According to r²SCAN+SOC, electrons in Ag2AsPSe4 (space group P1) has a thermopower S with 1e+18 carriers/cm³ at 900 K of -720 μV K⁻¹, a thermopower S with 1e+19 carriers/cm³ at 900 K of -522 μV K⁻¹, a thermopower S with 1e+20 carriers/cm³ at 900 K of -328 μV K⁻¹ and a thermopower S with 1e+21 carriers/cm³ at 900 K of -147 μV K⁻¹.